| Compound | System | Theory | Remark | Result |
|---|---|---|---|---|
| isolated slab of 6 cation layers cleaved from bulk brookite TiO2 parallel to (100) | indexed on a 9.2 × 5.4 × 5.1 Å cell, with 1 NH3 taken up on each face per 28 Å² cell | HSE06 on r²SCAN+rVV10 geometries | not checked against measurements; sensitive to the arrangement of H | magnitude of the vacuum potential step across the slab 0.00 eV; IE shift vs. bare film (from bulk Ev, avg. of both faces) -1.92 eV |
| reaction V(O)H3(g) + e⁻ → V(O)H2⁻(g) + H(g) | - | CCSD(T)//ωB97X-D3(BJ) | not checked against measurements; some of this molecule's thresholds have a large triples correction | minimum energy thermochemically required for the reaction at 0 K 0.39 eV |